Computed values

At the r2SCAN+rVV10 level, the AbbA BccB stacking configuration of a parallel GaS bilayer (under a vertical pressure of 4 GPa, sites lettered from the bottom, anions in capitals) (remark: not checked against measurements) shows an E_VBM relative to the top-surface vacuum level, at k = Γ + 0.13(K − Γ) of -5.936 eV, a VBM weight on layer 1 from the bottom of 49 %, a VBM weight on layer 2 from the bottom of 51 %, a conduction band minimum at M relative to the top vacuum level of -3.853 eV, a layer 1 character of the conduction-band minimum (bottom layer = 1) of 47 % and a layer 2 character of the conduction-band minimum (bottom layer = 1) of 53 %.
At the optB86b-vdW level, a 3-layer stack of α-In2Se3-type Ga2Se3 (fourfold side down) in AbBcA BaAcB AbBcA stacking (sites lettered from the bottom, anions in capitals) (remark: not checked against measurements; rough, as the gap is nearly or fully closed) shows a valence band edge referenced to the upper vacuum level of -6.146 eV and a conduction-band minimum (CBM) measured from the upper-surface vacuum level of -6.266 eV.